amorphous HfO2 on monolayer WSe2, O atom (bonded to 3 Hf at 2.02 to 2.11 Å; 2.7 Å from the defect's centre; 4.5 Å into the amorphous HfO2 from the other interface) at interstitial H (charge +1; 6.7 Å into the amorphous HfO2 from the interface) in a stack | HSE06 ΔSCF on HSE06+D3(BJ) geometries (remark: atoms' shifts narrowly missed their lab check; one small model of the interface; includes a wider rearrangement of the stack) | core-level shift (CLS) of O 1s from its mean binding energy inside the pristine (defect-free) amorphous HfO₂: 0.03 eV